First-principles data

La4Ir6O19 (I23), (100) surface by DFT-r2SCAN -> E<sub>surf</sub> 1.41 J/m^2
Pt<sub>5</sub>SbSi(102) surface (P4/mmm), another cut by DFT-r2SCAN -> E<sub>surf</sub> 1.31 J/m^2
Cs2Rb3KTa2O8 (R3), (10-11) surface by DFT-r2SCAN (remark: perhaps lowered by a distortion) -> E<sub>surf</sub> 0.28 J/m^2
O<sub>6</sub>Pt<sub>2</sub>Ti(12-31) surface (P321) by r²SCAN+U (remark: may be polar) -> E<sub>surf</sub> 1.76 J/m^2
BPSi<sub>2</sub>(101) surface (I-42d) by DFT-r2SCAN -> E<sub>surf</sub> 1.81 J/m^2
Re<sub>5</sub>Ti<sub>2</sub>W(01-18) surface (R-3m) by DFT-r2SCAN -> E<sub>surf</sub> 3.23 J/m^2
RuSiW(210) surface (Pnma) by DFT-r2SCAN -> E<sub>surf</sub> 2.43 J/m^2
Ge<sub>5</sub>N<sub>4</sub>Sr<sub>7</sub>(103) surface (P2<sub>1</sub>/m) by r²SCAN+rVV10 -> E<sub>surf</sub> 0.97 J/m^2